Computed values

Within HSE12s, a 2D sheet of SnMoS4 (+1.6% in-plane biaxial strain) is found to have an electron affinity χ of 6.0 eV.